CaScPt2Zn2 in P-3m1 was studied in DFT (r2SCAN), where its absolute value of the nuclear quadrupole coupling constant of zinc equals 23.6 MHz and its highest Zn NQR frequency equals 7.07 MHz.
Within DFT (r2SCAN), CsKAgF6 in C2 is found to have an electron effective mass along [10−1] of 11 m_e.
Within r2SCAN+rVV10, C10H22O4SeSn2 in P-1 is found to have an elastic stiffness C24 of 0.5 GPa, an elastic stiffness C25 of -0.4 GPa, an elastic stiffness C26 of -1.1 GPa, an elastic stiffness C34 of 1.9 GPa, an elastic stiffness C35 of -0.8 GPa and an elastic stiffness C36 of -1.2 GPa.
Sr2MnReN4 in Pmmn was studied in DFT (r2SCAN), where its calculated band-gap energy equals 0.00 eV.
Within DFT (r2SCAN), Y2CTe in R-3m is found to have a formation energy per atom of -1.09 eV per atom.
Li3BaSb2 in C2/m was studied in r2SCAN+rVV10, where its mean Bader basin volume V_Bader of Li equals 4.1 Å³, its mean Bader basin volume V_Bader of Ba equals 30.2 Å³ and its mean Bader basin volume V_Bader of Sb equals 55.7 Å³.
Within r2SCAN+rVV10, SrGdCuTe2Se in Cmcm is found to have a separation of the two highest valence bands in the VBM spin channel of 0.00 eV.
Hf5Fe4Co in P4/mmm was studied in DFT (r2SCAN), where its ρλ along the worst axis equals 32.4 ×10⁻¹⁶ Ω m².